Simulation summary

[GGA-PBEsol] Ru5Ni (space group P-6m2): mean density of states in a window of roughly ±0.2 eV centred on EF = 0.960 states/eV per atom, shear modulus (VRH average) = 174.6 GPa, Young's modulus E in the Hill approximation = 443.3 GPa, elastic constant C11 = 572.3 GPa, elastic constant C12 = 202.5 GPa, elastic constant C13 = 183.4 GPa
[GGA-PBEsol] Mg3Zn2O5 (space group I4/mmm) (remark: without LO-TO splitting): ω_max(Γ) = 608 cm^-1
[HSE] K (space group Im-3m), +2% biaxial strain in the (001) plane: calculated energy gap = 0.0 eV [experimental value: unstrained K (bcc, Im-3m): band gap 0 eV (a metal, no gap)]
[rSCAN] RbSrAs (space group P4/nmm): cell volume per atom = 40 Å³ per atom
[PET-OMat-S (machine-learned potential)] SrGdZn2Ga2 (space group P-3m1) (remark: without LO-TO splitting): ω_max(Γ) = 188 cm^-1
[HISS] WRuIr2 (space group P4/mmm): calculated energy gap = 0.0 eV
[GGA-PBEsol] Zn2SnGeN4 (space group I-4), +1% uniaxial strain along [001]: cell volume per atom = 12 Å³ per atom
[PET-MAD-S 1.6 (machine-learned potential)] BaCF (space group C2/m): B0 = 48 GPa
[PET-MAD-S 1.6 (machine-learned potential)] Cs3KAu2P2 (space group Pm): enthalpy of formation = -0.6 eV per atom
[AM05] InMnGaF6 (space group P312), -1.5% biaxial strain in the (0001) plane: cell volume per atom = 17 Å³ per atom
[rVV10] ScI3 (space group R-3), +1.5% biaxial strain in the (0001) plane: cell volume per atom = 39 Å³ per atom
[MACE-MPA-0 (machine-learned potential)] SrMgO4 (space group C2) (remark: without LO-TO splitting): ω_max(Γ) = 830 cm^-1